r2SCAN meta-GGA predicts that W(Ru) in Ba2LaRuO6 (space group R-3) (1/4 substitution) (remark: not the ground state) has a calculated widest gap near the Fermi level of 0.899 eV and a calculated gap between filled and empty levels of 0.000 eV. AM05 gives Vac(S)^0 in Zn6S2Se3Te (space group P-4m2) (24 atoms per supercell, pure elements as reference) (remark: doubtful: it includes the strain energy of another functional's geometry) a formation energy of 3.5 eV. HSE06 hybrid DFT gives the (11-20) surface of SrCa2Zn2Si2 (space group R-3m) (10.4 Å film) a density of states within about 0.2 eV of the Fermi level of 0.419 states/eV per atom. r2SCAN+D4 gives Vac(S)^0 (site 5 of 5) in MgZn5S5Se (space group Pm) (24 atoms per supercell, pure elements as reference) a formation energy of 4.3 eV. N12 gives the (001) surface of Ti3SiC (space group Pnma) (5.9 Å film) a density of states within about 0.2 eV of the Fermi level of 1.153 states/eV per atom. r2SCAN meta-GGA gives K2HOBr (space group P21/m) a formation energy of -1.7 eV/atom. PBEsol+DMFT gives Pd(Co) (site 4 of 7) in Co7NiCu4 (space group P3m1) (14.3% Pd doping) a largest lasting moment of a d shell in the paramagnet of 1.063 μB and a largest instantaneous moment of a d shell of 1.703 μB. DFT (PBEsol) predicts that Na(Rb)^0 in Rb2NaAsF6 (space group Fm-3m) (40 atoms per supercell) has a mean outward shift of the defect site's first shell of neighbours of -0.139 Å and a largest shift of a host atom of 0.679 Å.